{"formula": "GeSb4Te4", "sg": "P-3m1", "xc": "r2SCAN+D4", "bandwidth of hyperbolic dispersion [eV]": 0.00, "CIELAB chroma": 3, "lightness L*": 88, "a* (redness/greenness)": 1, "b*": -3, "solar absorptance of a flat surface [%]": 31}
{"formula": "BiInNa", "sg": "P4/nmm", "xc": "r2SCAN+rVV10", "bandwidth of hyperbolic dispersion [eV]": 0.47, "CIELAB chroma": 3, "lightness L*": 73, "a* (redness/greenness)": 3, "b*": -1, "smallest eigenvalue of the plasma frequency tensor [eV]": 1.53}